Calculated properties

Si: the Si(001) surface with 1 C, 2 Cl and 1 Si added, structure 14733c by PBEsol -> energy difference ΔE with respect to the starting configuration -0.10 eV